Simulation summary

[r2SCAN+D3(BJ)] LiZrPdIn in F-43m, no. 216, neutral Zr antisite on the Li site (Zr(Li)), supercell of 32 atoms: computed gap between filled and empty levels = 0.000 eV
[r²SCAN] cubic RbCdF₃, substitutional Ga on the Cd site (Ga(Cd)), 1 out of 7: lattice constant a = 4.400 Å, mean distance from the doped site to its 6 nearest neighbours = 1.932 Å, change in volume per atom = -1.883 %